Simulation summary

When rhombohedral GeSe$_{6}$SiZn$_{2}$ [R3, #146] (under uniaxial strain of +1.5% in the [0001] direction) is calculated with DD-r2SCANH, the calculated band gap is 1.1 eV.

When tetragonal AgPtSb$_{2}$Yb$_{2}$ [P$\bar{4}$m2, #115] is calculated with HSE06 hybrid DFT, the calculated band gap is 0.0 eV.

We ran r2SCAN+SOC on hexagonal AuC$_{2}$SnTi$_{4}$ [P$\bar{6}$m2, #187] and found that its calculated band gap is 0.0 eV.

We ran BLYP on tetragonal MoNNb [P4/nmm, #129] (biaxially strained by -2% in the (001) plane) and found that its calculated band gap is 0.0 eV.